Si(100)-(2×1) surface with one OH and one H per dimer and all OH groups aligned on one side of the row, reaction Ru(tmm)(CO)3 → Ru(tmm)(CO)2* + CO (Ru(tmm)(CO)3 = tricarbonyl(trimethylenemethane)ruthenium) at a full inhibitor layer of (dimethylamino)trimethylsilane (bound by SiMe3(NMe2) + H* → SiC3H9* + C2H7N; 3.4 per nm²), less one molecule per cell,, 1.18 nm² cell / r²SCAN+rVV10 (remark: not checked against measurements) / reaction energy to the adsorbed products, relative to the separated reactants: 1.19 eV / ΔEr for non-interacting reactants going to non-interacting products: 1.21 eV
β-Si₃N₄(0001) with 6.0 OH/nm² and 6.0 NH/nm², reaction Ru(C6H6)(chd) → Ru(C6H6)* + chd (Ru(C6H6)(chd) = (benzene)(1,3-cyclohexadiene)ruthenium), 1.50 nm² cell / HSE06-D3(BJ)//r²SCAN+rVV10 (remark: not checked against measurements; the slab has a lower form) / reaction energy to the adsorbed products, relative to the separated reactants: 2.63 eV / ΔEr for non-interacting reactants going to non-interacting products: 2.75 eV / by-product desorption energy: 0.11 eV
clean Ru(0001) surface, reaction TiI4 → TiI3* + I* at a full inhibitor layer of aniline (bound by aniline → C6H6N* + ½ H2; 1.9 per nm²), less one molecule per cell,, 1.57 nm² cell / optB88-vdW//r²SCAN+rVV10 (remark: not checked against measurements; other bonds change too) / reaction energy to the adsorbed products, relative to the separated reactants: -4.99 eV
aminated monoclinic HfO₂(001) surface with 3.8 NH₂ and 3.8 OH groups per nm² (all in bridging sites), reaction [C6H6N]* + MoO2Cl2 → Cl* + [C6H6N]MoO2Cl at a full inhibitor layer of aniline (bound by aniline + NH2* → C6H6N* + NH3; 3.8 per nm²), less one molecule per cell,, 1.06 nm² cell / rev-vdW-DF2//r²SCAN+rVV10 (remark: not checked against measurements; the slab has a lower form) / ΔEr for non-interacting reactants going to non-interacting products: 0.43 eV
clean TiN(100), reaction Hf(OtBu)4 → Hf(OtBu)3* + OtBu* (Hf(OtBu)4 = tetrakis(tert-butoxo)hafnium), 1.78 nm² cell / r²SCAN+rVV10 (remark: not checked against measurements) / reaction energy to the adsorbed products, relative to the separated reactants: -2.67 eV
clean W(110) surface, reaction AlEt3 → C6H14Al* + H* (by C-H scission; AlEt3 = triethylaluminium) at a full inhibitor layer of butanethiol (bound by BuSH → C4H9S* + ½ H2; 6.1 per nm²), less one molecule per cell,, 1.48 nm² cell / optB88-vdW//r²SCAN+rVV10 (remark: not checked against measurements; the inhibitors move aside, over an unknown barrier; the reference layer relaxed to a lower form) / reaction energy to the adsorbed products, relative to the separated reactants: -0.33 eV
clean Cu(100) surface, reaction Ru(tmm)(CO)3 → Ru(tmm)(CO)2* + CO* (Ru(tmm)(CO)3 = tricarbonyl(trimethylenemethane)ruthenium) at a full inhibitor layer of butanethiol (bound by BuSH → C4H9S* + ½ H2; 5.9 per nm²), 1.01 nm² cell / r²SCAN+rVV10 (remark: not checked against measurements; a product has no bond to the surface, and might desorb; a surface atom is drawn up, over an unknown barrier) / reaction energy to the adsorbed products, relative to the separated reactants: 2.40 eV
amorphous Si₂N₂O (1.7 NH₂/nm², 3.4 OH/nm², 3.4 NH/nm²), reaction O-H* + Hf(MeCp)2Me(OMe) → O-Hf(MeCp)2(OMe)* + CH4 (Hf(MeCp)2Me(OMe) = methoxo(methyl)bis(methylcyclopentadienyl)hafnium), 1.18 nm² cell / optB88-vdW//r²SCAN+rVV10 (remark: not checked against measurements; its edge-sharing tetrahedra may be unusually reactive; one patch of a glass that a learned potential made; the slab has a lower form) / reaction energy to the adsorbed products, relative to the separated reactants: -2.68 eV / ΔEr for non-interacting reactants going to non-interacting products: -2.41 eV / energy of the separated products relative to the separated reactants, with surface annealing: -2.61 eV / by-product desorption energy: 0.27 eV